First-principles data

r2SCAN+rVV10 run on ZrCu₂Se₃ (space group C2/m) finished: density = 6.08 g/cm³, energy above competing phases = -18 meV/atom, cohesive energy = 4.60 eV/atom
r²SCAN run on Nb₅ZrC₄ (space group C2/m) finished: density = 7.43 g/cm³, energy above competing phases = 85 meV/atom, cohesive energy = 7.44 eV/atom, states at Fermi level = 0.40 per eV per atom
r2SCAN+U+rVV10 run on MnNaCl₃ (space group R3̄) finished: density = 2.67 g/cm³, energy above competing phases = 4 meV/atom; vs measured: density 2.62 g/cm³ (ilmenite type, 293 K, immersion in toluene)
r²SCAN run on Ti₆Sc₂O (space group P3̄m1) finished: density = 4.26 g/cm³, energy above competing phases = 106 meV/atom, cohesive energy = 4.94 eV/atom, states at Fermi level = 0.83 per eV per atom
r²SCAN run on TaMnPd6 (space group P4/mmm) finished: density = 11.99 g/cm³, energy above competing phases = 55 meV/atom, cohesive energy = 4.90 eV/atom, states at Fermi level = 0.26 per eV per atom
r2SCAN+rVV10 run on mullite-type Al₄Bi₂O₉ finished: density = 6.28 g/cm³, energy above competing phases = -20 meV/atom, cohesive energy = 5.76 eV/atom; vs measured: density 6.12 g/cm³
r²SCAN run on β-AuTi₃ finished: density = 8.59 g/cm³, energy above competing phases = -112 meV/atom, cohesive energy = 4.76 eV/atom, states at Fermi level = 0.85 per eV per atom
r²SCAN run on GaNb₂C MAX phase (space group P6₃/mmc) finished: density = 7.69 g/cm³, energy above competing phases = -16 meV/atom, cohesive energy = 6.43 eV/atom, states at Fermi level = 0.43 per eV per atom; vs measured: density 7.73 g/cm³
r2SCAN+rVV10 run on GaInCu₂Te₄ (space group I4̄) finished: density = 6.02 g/cm³, energy above competing phases = 4 meV/atom, cohesive energy = 3.32 eV/atom
r²SCAN run on Ga₃CuAs₂Se₂ (space group P4̄m2) finished: density = 5.40 g/cm³, energy above competing phases = 9 meV/atom, cohesive energy = 3.41 eV/atom
r²SCAN run on Y2GeS (space group I41/amd) finished: density = 4.99 g/cm³, energy above competing phases = -29 meV/atom, states at Fermi level = 0.13 per eV per atom
r2SCAN+rVV10 run on Sb2TeS2 (space group C2/m) finished: density = 4.98 g/cm³, energy above competing phases = 34 meV/atom, cohesive energy = 3.05 eV/atom
r²SCAN run on PtSc₂Ge (space group Fm3̄m) finished: density = 8.08 g/cm³, energy above competing phases = 164 meV/atom, states at Fermi level = 0.47 per eV per atom
r2SCAN+rVV10 run on AlCdCuTe₃ (space group Cm) finished: density = 5.52 g/cm³, energy above competing phases = 16 meV/atom, cohesive energy = 3.21 eV/atom
r2SCAN+rVV10 run on Ge3TeSe2 (space group C2/m) finished: density = 5.46 g/cm³, energy above competing phases = 9 meV/atom, cohesive energy = 3.52 eV/atom
r2SCAN+U run on Mg₅Li₂Si₄O₁₄ (space group P1̄), without spin polarization finished: density = 2.91 g/cm³
r²SCAN run on CuAu-ordered AlCuS₂ finished: density = 3.51 g/cm³, energy above competing phases = 13 meV/atom, cohesive energy = 4.30 eV/atom; vs measured: AlCuS2 (chalcopyrite, I-42d): density 3.47 g/cm³
r2SCAN+rVV10 run on Ga₂Au₂Li (space group P3̄m1) finished: density = 10.45 g/cm³, energy above competing phases = -7 meV/atom, cohesive energy = 3.44 eV/atom, states at Fermi level = 0.21 per eV per atom
r²SCAN run on SrLiSbS₃ (space group P2₁/c) finished: density = 3.50 g/cm³, energy above competing phases = 1 meV/atom, cohesive energy = 3.82 eV/atom
r²SCAN run on Ga₂Ta₃ (space group P4/mbm) finished: density = 13.80 g/cm³, energy above competing phases = -41 meV/atom, cohesive energy = 6.27 eV/atom, states at Fermi level = 0.29 per eV per atom
r²SCAN run on Ga₅ZnTi₄ (space group P4/m) finished: density = 6.56 g/cm³, energy above competing phases = 12 meV/atom, cohesive energy = 3.92 eV/atom, states at Fermi level = 0.48 per eV per atom
r2SCAN+rVV10 run on Pb₂BeMgAs₄ (space group I4̄) finished: density = 6.01 g/cm³, energy above competing phases = 144 meV/atom, cohesive energy = 3.17 eV/atom
r2SCAN+U run on SnMnCaO₄ (space group Pnma) finished: density = 5.23 g/cm³, energy above competing phases = 113 meV/atom
r²SCAN run on laihunite (Fe₃Si₂O₈) finished: density = 4.14 g/cm³, energy above competing phases = 88 meV/atom, cohesive energy = 5.73 eV/atom; vs measured: density 4.11 g/cm³ (laihunite, calculated from X-ray cell)